Calculated properties

Crystal & System & Method & Remark & Result \\
\hline
amorphous SiO2 with 4.1 F per nm² & ligand transfer F* + CCl4 → Cl* + CFCl3, which hands Cl to a top Si atom (originally bonded to 3 O and 1 F), 1.45 nm² cell & r2SCAN+rVV10 & one patch of a glass that a learned potential made; the saddle covers only part of the step; the saddle may be that of another motion; the surface is metastable, as it has a lower form & zero-point correction to the activation barrier from the adsorbed state -0.01 eV; zero-point energy correction to the transition-state energy, relative to the separated reactants 0.01 eV \\
OH-terminated Si(111) (one OH per top-layer Si) & etch step (*Si)3Si(OH) + HF(g) + HF(g) → (*Si)2SiF(OH) + *SiH + HF(g) (HF breaking the Si-Si back bond, with a second HF as the proton's relay), A_cell = 1.15 nm² & r2SCAN+rVV10 & - & ZPE correction to the activation energy from the adsorbed state -0.17 eV; ZPE correction to the transition-state energy relative to the separated reactants -0.01 eV; zero-point energy correction to the co-adsorption energy of the two reactant molecules 0.16 eV; zero-point energy correction to the reaction energy from separated reactants to separated products 0.04 eV \\